| formula | space group | case | theory | remark | result |
|---|---|---|---|---|---|
| aqueous-phase hydrolysis of the Si-O linkage by H3O⁺ in the Si(OSiH3)F2-OSiH3 cluster representing SiO2 | - | 4 added explicit waters, c(etchant) = 1 mol/L, along the associative path | ωB97M-V/SMD//B3LYP-D4 | this method missed its lab check; probably too high, as the hydronium must stay beside the bond | product complex (PC) electronic energy relative to infinitely separated reactants -18.9 kJ mol⁻¹ |
| reaction Ta(NH3)Cp(CO)2* → Ta(NH2)Cp(CO)2* + H* on N-terminated ε-TaN(10-11) | - | - | r2SCAN+rVV10//rev-vdW-DF2 | this method puts whole depositions too far uphill; a bond is so stretched that an adsorbate may be little more than its pieces; a pose with a barely broken bond is lower | energy change of the surface reaction, each species adsorbed on its own -1.47 eV |
| amorphous phase of In-Ga-Zn-O with 5:1:6 cation stoichiometry | - | Zn atom (bonded to 4 O; to 5 O without the defect; 2.26 Å from the defect) at interstitial H (charge -1; as a hydroxyl; nearest metals Zn at 2.3 Å, In at 2.5 Å, Ga at 2.8 Å, In at 3.0 Å and Zn at 3.2 Å) | r2SCAN | not checked against measurements; a learned potential made the glass; it may ionize in a larger cell; metals trap two of the electrons, and in HSE06 such forms are almost never as stable as charge +1; includes a lasting rearrangement of the glass; without the cell's charged background, about 0.2 eV higher per unit of positive charge; with the core hole its sign may differ | Zn 1s binding energy shift without final-state effects, relative to the Zn average in the defect-free film -0.19 eV; Zn 1s binding energy shift in the initial-state approximation, relative to the same atom without the defect -0.41 eV |
| vanadium disilicide | P6222, no. 180 | point defect O_i, a further low-energy site, O surrounded by 2 Si and 1 V, offset 1.39 Å from the closest undisplaced Si position | r2SCAN | rough, from a coarse k-mesh | Ω_rel 10.8 Å^3 |
| 8-formula-unit perovskite BaZrO3 cell containing 1 Bi and 1 Li in place of Ba atoms | - | most stable configuration found, fully relaxed (zero stress), space group P4mm, a ≤ b ≤ c in pseudocubic setting, single domain, clamped, 0 K | PBEsol | the same calculation in r2SCAN+rVV10 missed its lab check; the cell is polar, so this may be a frozen ferroelectric's response | isotropic average of the static dielectric tensor 38.1; static dielectric constant along a 39.7; static relative permittivity along the b axis 39.7; static dielectric constant along c 35.0 |
| clean tungsten (110) surface | - | ordered monolayer of the carboxylic acid C9H18O2 (R-COOH → RCOO* + ½ H2, R = octyl), surface density 4.72 molecules per nm², 1 in each cell | rev-vdW-DF2 | this kind of calculation missed its lab check; such changes were mostly too negative; a carboxylate has bent over, and binds through its carbon too | change in work function after coating (Δφ) -1.18 eV |
| Al(CH3)3 adsorbed on Al-terminated RuAl(100) precovered with 13.0 F per nm² | - | 1.07 nm² cell | optB88-vdW//rev-vdW-DF2 | the same calculation in rev-vdW-DF2 missed its lab check on clean surfaces; the surface itself rearranges; the layer rearranges into a higher form than its reference, and a lower one may exist | surface binding energy of the adsorbate, E_b (negative if bound) -1.28 eV |
| rutile tin dioxide | - | Nb_Sn-Ga_Sn, charge +1, spin 1/2, about Cs symmetry, nucleus: Nb with 6 O at 1.86 to 2.09 Å, part of the defect, 4.81 Å from the atom with the most spin | PBEsol on HSE06 geometries | not checked against measurements | C_Q(⁹³Nb) 47.4 MHz |
| SiMe3Cl adsorbed on AlN(0001), with three F for every four top Al atoms | - | undissociated, 1.00 molecules/nm² | r2SCAN+rVV10 | the slab has an unscreened polarization field; at best metastable, as a reacted form is lower in r2SCAN+rVV10; a bond of the surface opens | energy cost of deforming the surface to its adsorbed geometry 1.59 eV; adsorbate strain energy (distortion/interaction analysis) 0.61 eV; adsorbate-surface interaction energy relative to the deformed fragments -4.06 eV; nonlocal vdW term of the adsorption energy -0.52 eV |
| gaseous Ta(CF3)Cl4 | - | name: tetrachloro(trifluoromethyl)tantalum | G0W0@ωB97X-D3(BJ)//ωB97X-D3(BJ) | not checked against measurements | electron binding energy of occupied level 7, numbered downward from the highest with degenerate levels taken together 13.7 eV; electron binding energy of occupied level 8, numbered downward from the highest with degenerate levels taken together 13.8 eV; electron binding energy of occupied level 9, numbered downward from the highest with degenerate levels taken together 14.3 eV; electron binding energy of occupied level 10, numbered downward from the highest with degenerate levels taken together 14.7 eV; electron binding energy of occupied level 11, numbered downward from the highest with degenerate levels taken together 15.1 eV; electron binding energy of occupied level 12, numbered downward from the highest with degenerate levels taken together 15.1 eV |
| SiO2(101) surface (α-cristobalite) bearing 4.9 OH/nm² as single silanols | - | reaction O-SiH2(NHtBu)* + O3 → O-SiH(NHtBu)(OOOH)* (oxidant's insertion; following O-H* + SiH2(NHtBu)2 → O-SiH2(NHtBu)* + tBuNH2; the grafted Si is bonded to one O of the surface), lateral cell area of 1.63 nm² | transition-state theory on HSE06-D3(BJ)//r2SCAN+rVV10 | not checked against measurements; one determinant describes ozone poorly | log10(rate/s⁻¹) per free site from the gas at 1 Torr, 100 °C 0.8; log10(rate/s⁻¹) per free site from the gas at 1 Torr, 200 °C 1.0; log10(rate/s⁻¹) per free site from the gas at 1 Torr, 300 °C 1.2; log10(rate/s⁻¹) per free site from the gas at 1 Torr, 400 °C 1.3; log10(k/s⁻¹) from the adsorbed state at 100 °C 8.8; log10(k/s⁻¹) from the adsorbed state at 200 °C 9.4 |
| wurtzite GaN | P63mc | K on Ga's site, charge -1, spin 1/2, about Cs symmetry, nucleus: Ga with 4 N at 1.94 to 1.95 Å, 3.27 Å from the atom with the most spin | HSE06 | - | C_Q(⁶⁹Ga) 3.56 MHz; η_Q 0.68; spin-up minus spin-down electron count in the atom's Voronoi cell -0.002 electrons; p contribution to the site's PAW-sphere spin magnetisation -0.001 electrons |
| H transfer from adsorbed SiH3N(C(CH3)(NCH(CH3)2))(CH(CH3)2) to the Co/Si-terminated CoSi2(110) surface (forming SiH2N(C(CH3)(NCH(CH3)2))(CH(CH3)2)* and H*) | - | - | rev-vdW-DF2 | this method missed its lab check; it probably has a faster way to split | apparent activation barrier, referenced to the gas-phase reactant -0.19 eV |
| amorphous InZnO_x (In/Zn = 1/5) | - | O atom (bonded to 1 In and 3 Zn; 3.60 Å from the defect) at interstitial H (charge +1; as a hydroxyl; nearest metals Zn at 2.2 Å, Zn at 2.4 Å, Zn at 2.4 Å, Zn at 2.7 Å and In at 2.7 Å) | r2SCAN | not checked against measurements; a learned potential made the glass; includes a lasting rearrangement of the glass; without the cell's charged background, about 0.2 eV higher per unit of positive charge; with the core hole its sign may differ | O 1s binding energy shift without final-state effects, relative to the O average in the defect-free film 0.30 eV; O 1s binding energy shift in the initial-state approximation, relative to the same atom without the defect 0.23 eV |
| gaseous RuH2(CO) | - | name: carbonyldihydridoruthenium | binary-encounter-Bethe (BEB) theory on G0W0 levels//ωB97X-D3(BJ) | not checked against measurements | total EI cross section (10 eV) 0.335 Å²; total EI cross section (12 eV) 1.10 Å²; total EI cross section (15 eV) 2.56 Å²; total EI cross section (20 eV) 4.99 Å²; total EI cross section (30 eV) 8.09 Å²; total EI cross section (50 eV) 10.4 Å² |
| a shorted capacitor of wurtzite Al0.67Sc0.33N (0001) between Pt(111) electrodes | - | 8 cation planes thick, ordered alloy with zigzag chains of the rarer cation, fcc Pt strained to fit the film, abrupt single-domain model, with Al in place of the metal of the electrode's first plane at its top interface, polarized toward the top interface | PBEsol on r2SCAN+rVV10 geometries | not checked against measurements; an electrode reconstructed | n-type barrier-height shift at the top interface compared with the unmodified one -0.79 eV |
| a-SiO2 (1 OH per 6 Si, Si36O75H6 supercell) | - | reaction Si-OH + H2S → Si-SH + H2O of one molecule with one Si-OH bond, one typical bond, r(Si–O) = 1.61 Å, CN(attacked Si) = 4 O, CN(leaving O) = 1 H + 1 Si, θ at O = 120° relative to the bond | PBE0-D3(BJ) on r2SCAN+rVV10 geometries | the glass is a bond-switching model | calculated Γ-point band gap of the cell before the molecule is introduced 8.18 eV; calculated supercell band gap at Γ with the unreacted molecule nearby 6.60 eV; calculated transition-state band gap at Γ 7.04 eV; calculated HOMO–LUMO gap of the product cell at Γ 6.62 eV |
| Br* on Al-terminated Al3Ta(110) with C preadsorbed at a coverage of 8.6 nm⁻² | - | lateral cell area: 1.4 nm² | r2SCAN+rVV10//rev-vdW-DF2 | the same calculation in rev-vdW-DF2 missed its lab check on clean surfaces; the surface itself rearranges; the layer rearranges into a lower form than its reference; the layer has a lower arrangement that the search missed; may include a further rebuilding of the surface | surface binding energy of the adsorbate, E_b (negative if bound) -4.15 eV |
| dissociation of adsorbed CH3N(C)CH2CH(CH3)O into adsorbed CH3N(C)CH2C(CH3)O and H on Ni(111) | - | - | r2SCAN+rVV10//rev-vdW-DF2 | the same calculation in rev-vdW-DF2 missed its lab check | forward activation barrier from the adsorbed reactant 1.19 eV |
| a bilayer of GaSe-type Ga2SSe (S-Ga-Ga-Se from the bottom) on GaS in AbbA BaaB stacking | - | sites lettered from the bottom, anions in capitals, strained to a common lattice | optB86b-vdW | not checked against measurements | potential step ΔV (upper minus lower vacuum) 251.3 mV; interlayer shear frequency ω_S in the rigid-layer model 14.9 cm⁻¹; interlayer breathing mode of rigid layers 29.8 cm⁻¹ |
| bixbyite indium(III) oxide | Ia-3, no. 206 | Si_In-Mo_In, charge +2, spin 1, on the In site with 6 O at a mean 2.19 Å and the In site with 6 O at a mean 2.19 Å, about C1 symmetry | PBEsol on HSE06 geometries | - | net unpaired spin on all indium atoms combined 0.24 electrons; net unpaired spin on all molybdenum atoms combined 1.17 electrons; net unpaired spin on all oxygen atoms combined 0.58 electrons; net unpaired spin on all silicon atoms combined 0.00 electrons |
| the reaction Hf(MeCp)2* + H* → Hf(MeCp)* + MeCpH* on Hf/N-terminated HfN(100) | - | MeCpH: 1-methylcyclopentadiene | RPBE//rev-vdW-DF2 | only an estimate, as no saddle converged | E_act vs. separately adsorbed reactants 1.36 eV |
| the reaction Mo(CH2CHCH2)Cp(CO)2* → Mo(CH2CCH2)Cp(CO)2* + H* on Mo(321) precovered with 1.8 (Cp) per nm² | - | 1.67 nm² cell | harmonic transition-state theory on r2SCAN+rVV10//rev-vdW-DF2 | the same calculation in rev-vdW-DF2 missed its lab check on clean surfaces' barriers; an adsorbate's ring lies on the surface, and has nearly left its metal; it may split as it lands; may be too fast, as any rise to the separated fragments isn't counted | log₁₀ of the forward rate constant k_f (s⁻¹) at 200 °C 1.4; log₁₀ of the forward rate constant k_f (s⁻¹) at 300 °C 3.6; log₁₀ of the forward rate constant k_f (s⁻¹) at 400 °C 5.1 |
| monoclinic gallium(III) oxide | - | point defect Ca_Ga, 6-fold O-coordinated Ga site, mean distance 2.00 Å, total magnetic moment 1 μB for q = 0 and 0 μB for q = -1 | HSE06 | - | total mass-weighted distortion ΔQ (0/-1) 2.79 amu^½ Å; largest single-atom relaxation between charge states 0 and -1 0.23 Å |